Calculated properties

Formula	Case	Theory	Remark	Result
N2H4(ads) → NH2NH(ads) + H(ads) on Mo(110) at a Br precoverage of 3.6 nm⁻²	slab cell with a surface area of 1.12 nm²	harmonic transition-state theory on rev-vdW-DF2	this method missed its lab check on clean surfaces' barriers	log10 k_fwd (s⁻¹) at 200 °C 8.6; log10 k_fwd (s⁻¹) at 300 °C 9.4; log10 k_fwd (s⁻¹) at 400 °C 9.9; lg(k_rev/s⁻¹) at 300 °C, site-normalised, unit coverages -0.3
the reaction Ru(C2H5)Cp(CO)2* → Ru(C2H4)Cp(CO)2* + H* on Ru(0001) precovered with 10.1 H per nm²	1.59 nm² cell	harmonic transition-state theory on rev-vdW-DF2	this method missed its lab check on clean surfaces' barriers; the search may have missed a lower arrangement of the layer; may be too fast, as any rise to the separated fragments isn't counted	log10 k_fwd (s⁻¹) at 200 °C 5.3; log10 k_fwd (s⁻¹) at 300 °C 6.5; log10 k_fwd (s⁻¹) at 400 °C 7.3; log₁₀ of the reaction probability per gas-surface collision at 300 °C, without blocking by the layer 0.0